Simulation summary

When the etch step *AsH2 + *AsH → *As + AsH3(g) (AsH3 forming from AsH2 and a neighbouring AsH; once the site has reacted with 3 HF) on clean (110) surface of In0.5Ga0.5As (periodic surface cell, 1.46 nm² in area) is calculated with HSE06-D3(BJ)//r²SCAN+rVV10 (remark: not checked against measurements; a better way to the gas may need less; the alloy is an ordered stand-in), the E_des of the gaseous product is 1.07 eV.

We ran PBEsol + spin-orbit coupling + Landauer transport on the symmetric tilt grain boundary in hcp Os with tilt axis [1-100] and grain boundary plane (11-23) (remark: the same calculation in r2SCAN missed its lab check) and found that its Sharvin-corrected specific resistance is 0.793 fΩ m², its R̄ is 52.3 % and its area-normalized Landauer conductance is 0.6600 ×10¹⁵ S/m².

We ran DFT-PBEsol on rutile TiO2 with 2 Ti replaced by Zr in a supercell of 8 formula units (single SQS, zero stress, space group P1, ideal rutile axes with a ≤ b) (remark: not checked against measurements; the cell is polar, so this may be a frozen ferroelectric's response; undoped rutile TiO2 comes out much too soft; includes local shifts around the defects) and found that its formal-charge ionic polarization is 10.9 μC cm⁻².

When an interstitial H2 in amorphous InGaZnO_x (In:Ga:Zn = 1:3:6) (mean over sites next to voids) is calculated with HSE06 (relaxed in HSE06) + transition-state theory with r²SCAN prefactors (remark: a learned potential made the glass; not checked against measurements), the log10 of the hop frequency (s⁻¹) of H2 over its lowest migration barrier at 100 °C, q = 0 is -1.3, the log10 of the hop frequency (s⁻¹) of H2 over its lowest migration barrier at 250 °C, q = 0 is 2.5 and the log10 of the hop frequency (s⁻¹) of H2 over its lowest migration barrier at 400 °C, q = 0 is 4.7.

When a substitutional arsenic impurity at the oxygen site (As_O) in baddeleyite-type hafnium dioxide (charge 0, spin 1/2, on the O site with 3 Hf at a mean 2.08 Å, about C1 symmetry, nucleus: O with 3 Hf at 2.07 to 2.21 Å, 2.59 Å from the atom with the most spin) is calculated with r²SCAN on HSE06 geometries (remark: this charge is never the stable one), the spin density integrated over the atom's Voronoi cell is 0.049 electrons.

When the etch step (*N)3SiF + H2O(g) → (*N)2SiF(OH) + *NH (H2O breaking the Si-N back bond) on a-Si3N4 with 4.3 NH2/nm² and 4.3 NH/nm² (Si site with initial bond lengths Si-F 1.61 Å and Si-N 1.74, 1.74, 1.75 Å, breaking the 1.74 Å bond, 1.16 nm² cell) is calculated with rev-vdW-DF2//r²SCAN+rVV10 (remark: not checked against measurements; one patch of a glass that a learned potential made; one site of one small amorphous model; the surface is metastable, as it has a lower form), the E_ads of the reactant (negative if bound) is -0.57 eV.

We ran PBEsol on HSE06 geometries on a silicon vacancy (V_Si) in zircon (ZrSiO4) (charge -3, spin 1/2, about Cs symmetry, nucleus: O with 1 Si at 1.62 Å and 2 Zr at 2.27 to 2.28 Å, 2.23 Å from the atom with the most spin) (remark: this charge is never the stable one) and found that its ¹⁷O isotropic hyperfine coupling constant is -69.9 MHz, its anisotropic part b of the ¹⁷O hyperfine interaction (A∥ = a_iso + 2b) is -16.4 MHz, its ¹⁷O quadrupolar coupling constant CQ is -3.97 MHz and its spin density integrated over the atom's Voronoi cell is 0.104 electrons.

We ran rev-vdW-DF2//r²SCAN+rVV10 on the reaction Zn(CH3COO)* + CH3COOH(g) → Zn(CH3COO)2* + H* (on O) at a top Zn atom (originally bonded to 3 O) on clean wurtzite ZnO(10-10) surface (periodic surface cell, 1.34 nm² in area) (remark: not checked against measurements; a state may be metastable) and found that its ligand-uptake reaction energy is -1.45 eV.

We ran ωB97X-D3(BJ) on the gas-phase formation of BCl2I and SiH2ClI from BCl3 and SiH2I2 via ligand exchange and found that its ΔrS(298 K, 1 bar) is 16.7 J/(mol K) and its zero-point energy difference (products minus reactants) is -0.2 kJ/mol.

When the reaction C5H9O2* + H2 → tBuCOOH + H* at a full inhibitor layer of pivalic acid (bound by tBuCOOH → C5H9O2* + ½ H2; 3.4 per nm²) on bare Cu(111) (1.48 nm² cell, gas at 10 Pa) is calculated with transition-state theory on optB88-vdW//r²SCAN+rVV10 (remark: r2SCAN+rVV10 missed its lab check on layers' densities and losses), the Arrhenius activation energy of the reaction from the adsorbed state at 250 °C is 0.68 eV, the common logarithm of the forward reaction rate coefficient (per second, from the adsorbed state) at 250 °C is 5.3, the log10(k_rev/s⁻¹) at 250 °C is 8.8, the EA (Arrhenius) for volatile product desorption at 250 °C is 0.60 eV, the common logarithm of k_des in s⁻¹ for the volatile product at 250 °C is 12.1 and the log10 of the reaction probability at 250 °C is -8.7.

When MoCl4(ads) on O-precovered Mo(110) with an O areal density of 6.2 × 10^14 cm⁻² (slab area 1.12 × 10⁻¹⁴ cm² per cell) is calculated with r²SCAN+rVV10//rev-vdW-DF2 (remark: the same calculation in rev-vdW-DF2 missed its lab check on clean surfaces; the layer rearranges into a higher form than its reference, and a lower one may exist; it may split as it lands; an adsorbed state may be short-lived), the change in adsorption energy relative to the clean surface (positive = weaker binding) is 1.12 eV.

When a surface Ru atom (bonded to 6 Al and 4 Ru, and to Cl of the adsorbate; 0.1 Å above the adsorbate-free surface's top heavy atom; one of 2 alike) beside reacted AlMe2Cl (split into C2H6Al (on Ru) and Cl (on Al and Ru)) on bare RuAl(110) (coverage 1.00 per nm²) is calculated with r²SCAN ΔSCF on r²SCAN+rVV10 geometries (remark: its lab check passed, but had no case like this; other products may be lower), the XPS chemical shift of Ru 3d5/2 from the substrate component is -0.05 eV, the initial-state contribution to the Ru 3d5/2 core-level shift relative to the substrate peak is 0.09 eV and the final-state contribution to the Ru 3d5/2 core-level shift relative to the substrate peak is -0.14 eV.

When an O atom (bonded to 2 In and 2 Zn at 1.92 to 2.27 Å) in amorphous In-Ga-Zn oxide (In:Ga:Zn = 4:2:3) (defect-free, quenched sample 4) is calculated with r²SCAN with semicore states (remark: such values missed their lab check; a learned potential made the glass; the sign means little, as η is near 1), the nuclear quadrupole coupling constant C_Q of ¹⁷O is -2.51 MHz.

We ran DD-PBE0 on oxygen interstitial defect in a-In-Ga-O, In/Ga = 2/1 (relative to (1/2)O2 with EF at the CB minimum, site whose relaxed q = 0 state is a peroxy group, bonds in Å: first O to Ga 1.86 and In 2.17, second O to In 2.22 and 2.52) (remark: a learned potential made the glass; not checked against measurements, and a related check on crystals missed; a single hole may be bound too weakly; one site in one model; includes a lasting rearrangement of the glass; a lower form of another sort isn't counted) and found that its ΔEf (charge -1) is 0.29 eV.

We ran ωB97M-V//ωB97X-D3(BJ) on gas-phase bond cleavage in SnHCl2⁻ yielding SnHCl + Cl⁻ (remark: not checked against measurements) and found that its dissociation energy at 0 K is 2.12 eV.

When Ir6 cluster on Ir(111) (best structure from the search, no reaction with the substrate) is calculated with RPBE (remark: the same calculation in r2SCAN+rVV10 missed its lab check; a larger cell may hold a lower, longer shape), the energy required to break up into separate 4- and 2-atom clusters on the surface is 2.20 eV.

When a single Co adatom on one layer of pseudomorphic Nb on Ta(110) is calculated with DFT-PBEsol (remark: not checked against measurements; functionals disagree on its spin; the added element's arrangement is assumed), the minimum activation energy for surface diffusion by hopping is 0.478 eV.

When interstitial H (charge 0; as H on metal; nearest metals Ga at 1.9 Å, Zn at 2.6 Å, Ga at 2.7 Å, Ga at 2.8 Å and In at 2.9 Å) in amorphous phase of In-Ga-Zn-O with 2:1:1 cation stoichiometry is calculated with DFT-r2SCAN (remark: not checked against measurements; a learned potential made the glass; this form is never the stable one in HSE06), the square root of the second central moment of the full EPR spectrum due to In, Ga and H hyperfine interactions is 22.8 mT, the second-moment width √M2 of the full In, Ga and H ESR hyperfine envelope omitting the nucleus with the largest share of M2 is 10.7 mT and the spin participation ratio (as a fraction of a cell of about 170 atoms) is 0.026.

When interstitial Ar in diamond cubic Si in Fd-3m (neutral, 1e20 defects/cm³) is calculated with PBEsol (partly with r²SCAN force constants) + T-matrix and Boltzmann transport (remark: the same calculation in r2SCAN missed its lab check), the LTC at 300 K with a 20 nm boundary MFP is 10.7 W/mK, the LTC at 300 K with a 100 nm boundary MFP is 19.5 W/mK and the LTC at 300 K with a 1000 nm boundary MFP is 34.1 W/mK.

We ran scalar-relativistic r²SCAN on the isolated neutral Si–Ru diatomic system (CM-frame energies, classical scattering off the repulsive wall of the lowest electronic state found) (remark: not checked against measurements) and found that its cross section for momentum transfer at an energy of 100 eV is 3.59 Å², its cross section for momentum transfer at an energy of 300 eV is 2.24 Å², its cross section for momentum transfer at an energy of 1000 eV is 1.12 Å² and its cross section for momentum transfer at an energy of 3000 eV is 0.538 Å².

When the reaction Ru(tmm)(CO)3* + O* → Ru(tmm)(CO)2* + CO2* on Ru(10-15) (tmm: trimethylenemethane) is calculated with harmonic transition-state theory on optB88-vdW//rev-vdW-DF2 (remark: the same calculation in rev-vdW-DF2 missed its lab check on barriers; the path may rise further; only an estimate, as no saddle converged), the log10(kf/s⁻¹) at 200 °C, per site at unit coverages is 0.6, the log10(kf/s⁻¹) at 300 °C, per site at unit coverages is 2.8, the log10(kf/s⁻¹) at 400 °C, per site at unit coverages is 4.3 and the log₁₀(k_−1/s⁻¹), reverse step, per site with θ = 1 for each reacting adsorbate, T = 300 °C is 3.6.

When an anti-aligned van der Waals bilayer of PtSe2 with an AbC bottom layer and a CbA top layer (registry given bottom first, anions in caps) is calculated with r²SCAN+rVV10 (remark: not checked against measurements), the E_tot − E_tot(AbC AcB stacking) is 109.26 meV per unit cell and the vertical distance between the nearest atomic planes of adjacent layers is 3.860 Å.

We ran LAK on r²SCAN geometries on an O atom (bonded to 3 In; to 2 In and 1 Ga without the defect; 2.72 Å from the defect) at interstitial H (charge -1; as a hydroxyl; nearest metals Ga at 2.3 Å, Ga at 2.4 Å, Ga at 3.0 Å, Ga at 3.0 Å and Ga at 3.1 Å) in low-density a-InGaZnO4 (ρ = 5.53 g/cm³) (remark: such values missed their lab check; a learned potential made the glass; metals trap two of the electrons, and in HSE06 such forms are almost never as stable as charge +1; includes a lasting rearrangement of the glass) and found that its nuclear quadrupole coupling constant C_Q of ¹⁷O is -4.93 MHz.

We ran r²SCAN-D4//ωB97X-D3(BJ) on the dissociative attachment process e + SnHCl2 → Cl⁻ + SnHCl in the gas phase (remark: not checked against measurements) and found that its thermodynamic energy threshold E_thr at 0 K is -0.93 eV.

We ran LDA + Kubo-Greenwood on PBEsol geometries on randomly placed Al atoms on Ni sites in Ni5Al3 in Cmmm (6.2 per 100 lattice sites, or 10% of the Ni sites, atoms at rest, averaged over directions) (remark: not checked against measurements; may be somewhat high, as the method gives the perfect crystal a resistivity too) and found that its ρ0 is 42.1 μΩ-cm and its ratio of residual resistivity ρ0 to defect content is 6.7 μΩ cm per % of sites.

When the isolated neutral Cr–I diatomic system (b = 0 trajectory on the lowest electronic state found, as a function of relative translational energy) is calculated with scalar-relativistic LDA (remark: not checked against measurements), the internuclear separation at closest approach for E = 1 eV is 1.871 Å, the internuclear separation at closest approach for E = 3 eV is 1.794 Å, the internuclear separation at closest approach for E = 10 eV is 1.629 Å, the internuclear separation at closest approach for E = 30 eV is 1.406 Å, the internuclear separation at closest approach for E = 100 eV is 1.122 Å and the internuclear separation at closest approach for E = 300 eV is 0.865 Å.

We ran DFT-r2SCAN on a Ga atom (bonded to 4 O; 3.54 Å from the defect) at an O vacancy holding two H (charge +2; as one H on metal and a hydroxyl; the missing O was bonded to 3 Ga; nearest metals Ga at 1.8 Å, Ga at 1.9 Å, Ga at 2.4 Å, Ga at 3.1 Å and Ga at 3.5 Å) in glassy Ga2O3 (remark: such values missed their lab check; a learned potential made the glass) and found that its quadrupole interaction constant C_Q of the ⁷¹Ga nucleus is 33.5 MHz and its asymmetry ηQ of the quadrupole coupling tensor is 0.24.

We ran PBE0-D3(BJ) on gaseous BH3(PMe3) and found that its electric dipole moment is 5.17 D, its HOMO energy level is -7.89 eV, its calculated HOMO–LUMO gap is 7.45 eV, its zero point energy is 377.0 kJ/mol, its S°(298 K) is 359 J/(mol K) and its harmonic wavenumber of the strongest infrared band is 2496 cm-1.

When a substitutional gadolinium impurity at the carbon site (Gd_C) in zinc-blende silicon carbide is calculated with r²SCAN with HSE06 band edges (remark: this method missed its lab check), the highest thermodynamically stable charge state is 4 e.

We ran DFT-r2SCAN on Gd,Ce-codoped t-Hf0.5Zr0.5O2 (P42/nmc) with 6.25% Gd and 3.12% Ce on the cation sublattice and 1.56% of O sites vacant for charge compensation (zero pressure, one Zr15Hf14Gd2CeO63 SQS) (remark: not checked against measurements) and found that its short lattice constant of the pseudocubic cell is 5.114 Å, its middle pseudocubic lattice parameter is 5.132 Å and its longest pseudocubic lattice parameter is 5.203 Å.

We ran LAK ΔSCF on r²SCAN geometries on an Al atom (bonded to 6 O at 1.88 to 2.02 Å; 3.0 Å into the amorphous Al2O3 from the electrode's outer plane) in a stack of Mo(110)/amorphous Al2O3/Mo(110) with an excess of 6.2 O atoms nm⁻² (remark: atoms' shifts narrowly missed their lab check; one small model of the interface; the stack has a lower, rebuilt form; the shift's zero is unsure by a few tenths of an eV; the frozen core made Al's shifts 12% off in test molecules) and found that its ΔBE(Al 2p) vs. the mean in amorphous Al2O3 at 3–5.5 Å from the metal is -0.09 eV.

We ran r²SCAN ΔSCF on a substitutional calcium impurity at the indium site (Ca_In) in bixbyite indium sesquioxide in Ia-3, #206 (charge -1, on the In site with 6 O at 2.18 Å, atom: In with 6 O at 2.14 to 2.26 Å, 3.4 Å from the defect) (remark: such values missed their lab check, which had only other elements) and found that its In 3d core-level shift relative to the same site in the perfect crystal is -0.42 eV, its In 3d XPS chemical shift vs. the mean of all indium sites in the defect-free crystal is -0.41 eV, its initial-state In 3d binding-energy shift with respect to the corresponding site in the pristine crystal is -0.43 eV and its ΔEB(In 3d) due to final-state effects (vs. the same site in the pristine host) is 0.01 eV.